## Ti5Si4 in P41212, (001) surface, ending in Ti over Ti and Si
DFT-r2SCAN results
work function: 3.52 eV